ordered Ba0.5Sr0.5TiO3 (Amm2)
functional: RPBE
hole mass (harmonic mean over directions): 1.436 m_e

cubic SrRuO3
functional: PBEsol
remark: doubtful
largest spin moment on one atom: 0.925 μB
measured: SrRuO3 (perovskite, Pnma): ordered moment 1.4 μB (for Ru, neutron diffraction)